formula; symmetry; system; method; result
IrCoSi4; R-3m; -; PBEsol; electron-phonon resistivity at 300 K 25.0 μΩ·cm
FeCoAl2; Fm-3m; at 10 GPa; BEEF-vdW; mean atomic volume 11.1 Å^3/atom
TaBiSrBaO6; Cm; -; LDA; hole effective mass (harmonic mean over directions) 0.487 m₀
Ba4SeS2Te; Pmmm; -; MACE-MPA-0 (machine-learned potential); mean atomic volume 37.3 Å^3/atom